- BrLiO4, Cl incorporated on the Br sublattice in a sheet, on 1 of 4 sublattice sites: PBE (remark: doubtful: it includes the strain energy of another functional's geometry) energy of substitution -1.44 eV
- GeSi2N4 (space group Pm), Se substituting for N (site 4 of 8), 1 in 16: MACE-MPA-0 (machine-learned potential) energy of substitution 4.10 eV
- Hg2Te3Zn (space group C2, No. 5), Au incorporated on the Hg sublattice, on 1 of 8 sublattice sites: PBE energy of substitution 0.47 eV
- SnGe4SeTe4 (space group Cm), As substituting for Te (site 4 of 4), 1 in 12: r2SCAN+rVV10 energy of substitution 0.42 eV
- MgMn (space group Pm-3m), Cu substituting for Mn, 1 in 16: optB88-vdW (remark: doubtful: it includes the strain energy of another functional's geometry) energy of substitution -0.69 eV
- monoclinic ZrO2 (space group P21/c), Cl substituting for O (4-fold site), 1 in 16: PBEsol (remark: doubtful: it includes the strain energy of another functional's geometry) energy of substitution 5.12 eV
- 4H-Ge (space group P63/mmc), In substituting for Ge (site 1 of 2), 1 in 32: PBEsol (remark: doubtful) energy of substitution 0.66 eV
- Pt2Si3C3Sn2 (space group P3m1), B substituting for C (next to 1 Si), 1 in 12: PBE (remark: doubtful: it includes the strain energy of another functional's geometry) energy of substitution 0.24 eV
- B3BiAsSb (space group P3m1), Se substituting for As, 1 in 4: PBEsol energy of substitution 1.22 eV
- Ag3Zn3Sn2 (space group Pmm2), Bi substituting for Sn (site 2 of 2), 1 in 8: r²SCAN energy of substitution 0.13 eV
- N4NbTaZr2 (space group Pmm2, No. 25), Sb incorporated on the Nb sublattice, on 1 of 4 sublattice sites: PBEsol energy of substitution 5.72 eV
- CdZn3SO3 (space group Pm), Ga substituting for Cd, under +1.5% of biaxial strain in the (001) plane (on the ordered crystal's own axes), 1 in 4: r2SCAN+D4 (remark: doubtful: it includes the strain energy of another functional's geometry) energy of substitution -0.50 eV
- CNZr2 (space group P-3m1, No. 164), Cl incorporated on the C sublattice (site 2 of 2), on 1 of 9 sublattice sites: LAK (remark: doubtful: it includes the strain energy of another functional's geometry) energy of substitution 0.40 eV
- Pt3Ni5Si8 (space group Pm), Au substituting for Ni (site 5 of 5), 1 in 10: MACE-MPA-0 (machine-learned potential) energy of substitution 1.60 eV
- C3GeSi3Sn (space group P3m1, No. 156), Al incorporated on the Si sublattice (next to 1 C), on 1 of 12 sublattice sites: PBE (remark: doubtful) energy of substitution -0.30 eV
- Ge3Si (space group P-6m2, No. 187), Ga incorporated on the Si sublattice, on 1 of 8 sublattice sites: PET-OMAD-S (machine-learned potential) energy of substitution 0.03 eV